- monoclinic Sr-Zn-In compound Sr2ZnIn2 (C2/m): r²SCAN nearest neighbours (Zn–In) 2.77 Å, nearest neighbours (Sr–In) 3.40 Å
- Sc4O4Se3 (Amm2): r²SCAN nearest neighbours (Sc–O) 2.05 Å, nearest neighbours (Se–Se) 2.43 Å, nearest neighbours (Sc–Se) 2.83 Å